{"formula": "In2B2AsP3", "sg": "Pm", "xc": "B3PW91", "calculated VBM–CBM gap [eV]": 1.1}
{"formula": "eta-Hf3N2", "case": "at 4.5 GPa", "xc": "HSE", "calculated VBM–CBM gap [eV]": 0.0}
{"formula": "KNa5H4F2", "sg": "Cmmm", "xc": "r²SCAN", "cell volume per atom [A^3/atom]": 15}
{"formula": "PtGeSi", "sg": "P-62m", "xc": "HSE", "remark": "doubtful: this method may have relaxed the cell to another structure than the given one", "cell volume per atom [A^3/atom]": 17}
{"formula": "AlBP2", "sg": "P3m1", "case": "+1% uniaxial strain along [1-100]", "xc": "GGA-PBEsol", "E(ε) − E(0) [meV/atom]": 0.869, "stress along the uniaxial loading direction (positive for tension) [GPa]": 1.799}
{"formula": "ZrPt2S3Se3", "sg": "Cm", "xc": "rVV10", "conduction-band effective mass [m₀]": 0.42}
{"formula": "KZnP", "sg": "P-6m2", "xc": "r²SCAN", "a [angstrom]": 4.051, "c-axis lattice parameter [angstrom]": 5.119, "crystal density [g/cm^3]": 3.092, "average nearest-neighbour interatomic distance [angstrom]": 2.715}
{"formula": "ordered Sc0.5In0.5N", "sg": "P3m1", "xc": "r²SCAN", "remark": "without LO-TO splitting", "highest-frequency Γ mode without LO–TO splitting [cm^-1]": 571}
{"formula": "BeCd2Zn2S5", "sg": "Imm2", "xc": "r²SCAN", "lowest optical phonon frequency at Γ (imaginary shown as negative) [cm^-1]": 44.31, "direction-averaged optical dielectric constant": 5.422, "long-wavelength refractive index n∞ averaged over polarisation directions": 2.329}
{"formula": "Nb5MoCN5", "sg": "P3m1", "xc": "GGA-PBEsol", "elastic stiffness constant C33 [GPa]": 796.2, "elastic stiffness constant C44 [GPa]": 195.4, "Poisson's ratio (Voigt–Reuss–Hill average)": 0.234, "longitudinal wave velocity of the polycrystalline aggregate [km s⁻¹]": 8.621, "polycrystalline transverse sound velocity [km s⁻¹]": 5.078, "Debye temperature derived from elastic moduli [K]": 762.1}
{"formula": "CsKCa2Sb2", "sg": "P4mm", "xc": "GGA-PBEsol", "remark": "without LO-TO splitting", "highest-frequency Γ mode without LO–TO splitting [cm^-1]": 197}
{"formula": "Rb3K2AgBi2", "sg": "R-3m", "xc": "PET-OMAD-S+D3(BJ) (machine-learned potential)", "bulk modulus K [GPa]": 17}
{"formula": "alpha-PbO2", "sg": "Pbcn", "case": "+1.2% shear strain between [001] and [100]", "xc": "HSE", "calculated lowest direct bandgap [eV]": 0.357, "E(ε) − E(0) [meV/atom]": 0.352, "τ_shear [GPa]": 0.699}
{"formula": "TiNiGe", "sg": "Pnma", "case": "-1.5% biaxial strain in the (001) plane", "xc": "r2SCAN+rVV10", "cell volume per atom [A^3/atom]": 13}
{"formula": "NaAuF2", "sg": "P21/m", "xc": "GGA-PBEsol", "density of states N(E) averaged over approximately EF ± 0.4 eV [states/eV per atom]": 0.289, "largest normal-mode wavenumber at the simulation cell's Brillouin-zone center [cm^-1]": 344.1}
{"formula": "Ti5Ir", "sg": "Cmmm", "xc": "GGA-PBEsol", "formation energy from the elements [eV/atom]": -0.4}